First-principles data

We ran HSE06 on a neutral nickel monovacancy (VNi) (site 1 of 3) in Ni₇Sn intermetallic (P-6m2) (simulation box of 24 atoms) and found that its density of states within about 0.4 eV of the Fermi energy is 0.299 states/eV per atom, its near-EF spin polarization is -14.20 %, its total magnetization of the cell is 14.53 μB and its largest single-site spin moment (m_max) is 0.889 μB.
When a neutral indium monovacancy (VIn) in Ir₃InB (iridium indium boride) (Pm-3m) (simulation box of 40 atoms) is calculated with optB88-vdW, the density of states within about 0.4 eV of the Fermi energy is 0.454 states/eV per atom.
When a neutral aluminum antisite on the hafnium site (AlHf) (site 2 of 5) in Hf₁₂ZrAl₃ intermetallic (P4/mmm) (simulation box of 32 atoms) is calculated with AM05, the density of states within about 0.4 eV of the Fermi energy is 1.008 states/eV per atom.
We ran HSE06 on a neutral Zn vacancy in NiZn2Al6 (P31m) (27-atom cell) and found that its density of states within about 0.4 eV of the Fermi energy is 0.305 states/eV per atom.
When a neutral molybdenum monovacancy (VMo) in Nb₂W₂MoC₅ (niobium tungsten molybdenum carbide) (P3m1) (simulation box of 40 atoms) is calculated with PBEsol, the density of states within about 0.4 eV of the Fermi energy is 0.403 states/eV per atom.
When Ir substituting for Co (site 2 of 4) in Mg3HfCo8 (P3m1) (1 in 24) is calculated with PBEsol, the density of states within about 0.4 eV of the Fermi energy is 1.135 states/eV per atom, the near-EF spin polarization is -41.12 %, the total magnetization of the cell is 24.85 μB and the largest single-site spin moment (m_max) is 1.307 μB.
When iodine at the selenium position (I_Se) (site 6 of 8) in TiVSn₂Se₈ (titanium vanadium tin selenide) (P1) (1 in every 16 substituted) is calculated with rVV10, the density of states within about 0.4 eV of the Fermi energy is 0.478 states/eV per atom, the near-EF spin polarization is 25.97 %, the total magnetization of the cell is 2.126 μB and the largest single-site spin moment (m_max) is 1.176 μB.
We ran HSE06 on cadmium at the zinc position (CdZn) (next to 2 Pt and 1 Zn) in Y₂PtZn₃ intermetallic (Pmm2) (1 in every 24 substituted) and found that its density of states within about 0.4 eV of the Fermi energy is 0.516 states/eV per atom.